DFT results

[r2SCAN+rVV10] free-standing rs-AlN(110) (bulk space group Fm-3m, thickness of 12 cation layers), nothing adsorbed on either face (remark: not checked against measurements; the k-mesh can miss a band edge): bulk-referenced electron affinity (average of the two surfaces) = 0.01 eV
[PBEsol ΔSCF on r2SCAN+rVV10 geometries] clean CoSi₂(111) surface with Si–Co–Si trilayer termination, surface Si atom (bonded to 3 Co and Si, and to I of the adsorbate; level with the adsorbate-free surface's top heavy atom; one of 2 alike) beside reacted SiH2I2 (split into SiH2 (on Co and Si) and 2 × I (on Co and Si)), surface concentration Γ = 0.91 nm⁻² (remark: its lab check passed, but had no case like this; other products may be lower): silicon 2p3/2 electron binding energy below the Fermi level after calibration against a single experimental peak = 99.29 eV, Si 2p3/2 chemical shift referenced to the substrate's own Si 2p3/2 line = -0.29 eV
[PBEsol] hcp Ru(0001) / Ca-terminated CrB-type CaSi(010) junction, stack given from the bottom up, 6/2 in-plane cell matching, maximum strain 2%, parallel close-packed rows (remark: the same calculation in r2SCAN missed its lab check; an idealized interface; a lower structure may exist): work of adhesion between bottom Ru and top CaSi = 2.59 J m⁻²
[B2GP-PLYP-D3(BJ)//ωB97X-D3(BJ)] the gas-phase dissociation Si(CH2SiMe3)(OMe)3 → Si(CH2SiMe3)(OMe)2 + OCH3 (remark: not checked against measurements): energy required to break the bond at T = 0 K = 5.22 eV